DFT (PBEsol) predicts that Ir<sub>4</sub>Sb<sub>3</sub>AsS<sub>4</sub> [R3, No. 146] has an E<sub>f</sub> of -0.56 eV per atom.